{"formula": "CuScSeS", "sg": "Cm", "xc": "LDA", "remark": "doubtful: it includes the strain energy of another functional's geometry", "E_f [eV/atom]": -1.25}
{"formula": "BiRu2Sc", "sg": "Fm-3m", "xc": "PBEsol", "E_f [eV/atom]": -0.29}
{"formula": "Bi2InSe4", "sg": "R-3m", "xc": "r²SCAN+D3(BJ)", "E_f [eV/atom]": -0.44}
{"formula": "Pb2Be2PAs3", "sg": "C2", "xc": "PBEsol", "E_f [eV/atom]": 0.00}
{"formula": "In4Al5Ga3P6As6", "sg": "P1", "xc": "MS2", "remark": "doubtful: it includes the strain energy of another functional's geometry", "E_f [eV/atom]": -0.42}
{"formula": "AlAg3", "sg": "C2/c", "xc": "LDA", "remark": "doubtful: it includes the strain energy of another functional's geometry", "E_f [eV/atom]": -0.09}
{"formula": "Mo2As3", "sg": "P21/m", "xc": "r²SCAN+rVV10", "remark": "doubtful: it includes the strain energy of another functional's geometry", "E_f [eV/atom]": -0.24}
{"formula": "Zr6GaSb2", "sg": "P-62m", "xc": "PBEsol", "E_f [eV/atom]": -0.70}
{"formula": "In5NiRh4", "sg": "P4/mmm", "xc": "LDA", "remark": "doubtful: it includes the strain energy of another functional's geometry", "E_f [eV/atom]": -0.37}
{"formula": "ScLaC", "sg": "Pmmn", "xc": "HSE06", "remark": "doubtful: it includes the strain energy of another functional's geometry", "E_f [eV/atom]": -0.40}
{"formula": "OsRu2P12", "sg": "P1", "xc": "PET-OMAD-S (machine-learned potential)", "E_f [eV/atom]": -0.50}
{"formula": "Al3In2Sc3N8", "sg": "R3m", "xc": "HSE06", "E_f [eV/atom]": -1.10}